First-principles data

## clean TiN(100), reaction [C4H9S]* + ZrCp(NMe2)3 → NMe2* + [C4H9S]Zr(C5H5)(NMe2)2 (ZrCp(NMe2)3 = (cyclopentadienyl)tris(dimethylamido)zirconium) at a full inhibitor layer of butanethiol (bound by BuSH → C4H9S* + ½ H2; 5.6 per nm²), less one molecule per cell,, 1.78 nm² supercell, gas pressure 10 Pa
transition-state theory on r2SCAN+rVV10 results
remark: not checked against measurements; from a constrained structure, not a true saddle; the reference layer relaxed to a lower form; with estimated vibrations
log10 of the reaction probability per collision (250 °C): -49.1